First-principles data

Compound  Space group  Case  Theory  Remark  Result
WMoN2  P3m1  phosphorus atom occupying a nitrogen lattice site (PN) (next to 1 Mo and 3 W), 1 in 18  r2SCAN+SOC  -  density of states within about 0.4 eV of the Fermi energy 0.611 states/eV per atom
Zr5CuPb3  P63/mcm  gold atom occupying a copper lattice site (AuCu), 1 in 4  GGA-PBE  -  density of states within about 0.4 eV of the Fermi energy 0.791 states/eV per atom
InGaPSb  P3m1  neutral indium-on-antimony antisite defect (InSb), 36-atom cell  rSCAN  -  density of states within about 0.4 eV of the Fermi energy 0.168 states/eV per atom
Ta4NbC5  C2/m  -  AM05  -  density of states within about 0.4 eV of the Fermi energy 0.319 states/eV per atom
TaNbN  P31m  C substituting for N (site 2 of 2), 1 in 9  r²SCAN  -  density of states within about 0.4 eV of the Fermi energy 0.345 states/eV per atom
mu-Fe7Mo6  -  vanadium atom occupying a molybdenum lattice site (15-fold site), 16.7% V  GGA-PBEsol  doubtful  density of states within about 0.4 eV of the Fermi energy 1.216 states/eV per atom; spin polarization around the Fermi energy -6.93 %; total magnetization of the cell 2.762 μ_B; maximum site-projected spin moment 1.044 μ_B
Ti5CN4  R-3m  zirconium atom occupying a titanium lattice site (ZrTi) (site 1 of 3), 20% Zr  DFT-LDA  -  density of states within about 0.4 eV of the Fermi energy 0.344 states/eV per atom
TiMoSe4  P-6m2  -  DFT-LDA  -  density of states within about 0.4 eV of the Fermi energy 0.329 states/eV per atom
Cu2Al3  P-1  neutral aluminum-on-copper antisite defect (AlCu), 35-atom cell  r²SCAN  -  density of states within about 0.4 eV of the Fermi energy 0.287 states/eV per atom
TiTaWN3  P3m1  -  LAK  -  density of states within about 0.4 eV of the Fermi energy 0.239 states/eV per atom
La2Al2I  P63/mmc  sulfur atom occupying an iodine lattice site (SI), 25% S  GGA-PBEsol  -  density of states within about 0.4 eV of the Fermi energy 0.500 states/eV per atom
CdGeFe4O8  F-43m  -  SCAN  -  density of states within about 0.4 eV of the Fermi energy 0.364 states/eV per atom; spin polarization around the Fermi energy -98.23 %; maximum site-projected spin moment 3.927 μ_B
CoSi2  I4/mmm  under -1.2% of biaxial strain in the (001) plane  GGA-PBEsol  -  density of states within about 0.4 eV of the Fermi energy 0.356 states/eV per atom
HfZrN2  P4/mmm  under +1% of biaxial strain in the (001) plane  revPBE  -  density of states within about 0.4 eV of the Fermi energy 0.317 states/eV per atom
Fe2Co3Ni3  P4mm  -  LAK  -  density of states within about 0.4 eV of the Fermi energy 0.575 states/eV per atom; spin polarization around the Fermi energy -59.62 %; maximum site-projected spin moment 3.056 μ_B
WNbSe2Te2  P3m1  neutral Nb-on-Te antisite (next to 3 Nb), 24-atom cell  PBE+D3(BJ)  -  density of states within about 0.4 eV of the Fermi energy 0.305 states/eV per atom